{"compound": "2H-aluminium nitride", "system": "sulfur-on-nitrogen substitution adjacent to a germanium-on-aluminum substitution, charge -1, spin 1/2, about Cs symmetry, nucleus: N with 4 Al at 1.86 to 1.92 Å, 3.11 Å from the atom with the most spin, mean of 2 alike", "method": "DFT-HSE06", "isotropic ¹⁴N hyperfine coupling a [MHz]": 8.44, "axial ¹⁴N hyperfine coupling b (A∥ = a + 2b) [MHz]": 0.76, "quadrupole coupling eQVzz/h of ¹⁴N [MHz]": 0.26, "field-gradient asymmetry η": 0.85, "net spin on the atom (in its Voronoi cell) [electrons]": 0.020, "net s spin on the atom (in its PAW sphere) [electrons]": 0.003}